We ran PBEsol on F at the Σ13 symmetric tilt grain boundary of bcc W with boundary plane (510) and tilt axis [001] (one solute atom per 0.77 nm²) (remark: the same calculation in r2SCAN missed its lab check) and found that its impurity segregation energy from substitutional solution in bulk tungsten, energetically most favourable site (negative if bound) is -3.45 eV.